Calculated properties

[DFT-r2SCAN] TiZr2 [P63/mmc]: magnetization M = 0.85 μB/atom
[r²SCAN+rVV10] Ba3Ti2O7 (barium titanium oxide) [No. 42], +2% biaxial strain in the (001) plane: calculated bandgap = 2.59 eV